Calculated properties

ordered CsSnCl<sub>1.5</sub>Br<sub>1.5</sub> (space group Amm2, no. 38) | PW91 | hole mass (harmonic mean over directions): 0.140 m_e